Task: estimate the HSE06 result for an Ag3CuAl2(110) slab (space group No. 99) (4.3 Å slab) (remark: doubtful).
Answer: N(E) within ~0.2 eV of EF 0.336 states/eV per atom

Task: estimate the PBEsol result for the Ag_Cu defect (10-fold site) in YHfCu4 (space group No. 123) (3.12% Ag substitution).
Answer: N(E) within ~0.4 eV of EF 0.403 states/eV per atom